Calculated properties

intermetallic MnIr4 (I4/m), (110) facet, 12.7 Å thick film
functional: HISS
remark: not the ground state
magnetic moment: 0.87 μB/atom

molybdenum manganese gallium carbide (MoMnGaC) (P-3m1), (11-20) facet, 5.9 Å thick film
functional: r2SCAN+rVV10
magnetic moment: 0.74 μB/atom

Ru2Ni2Cu3 (R3m), (11-20) surface, 3.9 Å film
functional: GGA-PBEsol
remark: doubtful
magnetic moment: 0.22 μB/atom

RbKNaCuF6 (F-43m)
functional: HSE
magnetic moment: 0.20 μB/atom

La2CoRhO6 (R-3), (11-20) surface, 11.2 Å film
functional: r²SCAN
magnetic moment: 0.40 μB/atom

neodymium cobalt arsenide (NdCo2As2) (I4/mmm)
functional: TASK
magnetic moment: 1.08 μB/atom

intermetallic U2Co2Al (P4/mbm), (100) facet, 3.5 Å thick film
functional: GAM
remark: doubtful
magnetic moment: 0.94 μB/atom

hafnium vanadium oxide (HfVO4), (001)-oriented slab, ~10 Å slab cut parallel to {110} of the tetragonal parent structure, with S occupying the outermost O sites
functional: GGA-PBEsol
remark: doubtful: the k-mesh, or the interpolation on it, may be too coarse
magnetic moment: 0.22 μB/atom

Zr5Sc3Fe2Co6 (C2)
functional: r²SCAN
magnetic moment: 0.27 μB/atom

manganese copper sulfide (Mn4CuS8) (F-43m)
functional: HSEsol
remark: not the ground state
magnetic moment: 1.00 μB/atom

ytterbium cobalt nickel silicide (YbCoNiSi2) (F222)
functional: r²SCAN
remark: 4f moments left out
magnetic moment: 0.19 μB/atom

thulium nickel phosphide (TmNi2P2) (I4/mmm)
functional: HSE
magnetic moment: 0.26 μB/atom

Mn9Si2Ge (P-3m1)
functional: vdW-DF-C09
magnetic moment: 1.49 μB/atom

β-U2N3, (0001) facet, 5.7 Å thick film
functional: PBEsol+SOC
magnetic moment: 0.52 μB/atom

intermetallic Cr4Fe (I4/m)
functional: GGA-PBEsol
magnetic moment: 0.28 μB/atom

intermetallic MgIrCoAl (F-43m), (110) facet, 16.8 Å thick film
functional: r²SCAN
remark: doubtful
magnetic moment: 0.16 μB/atom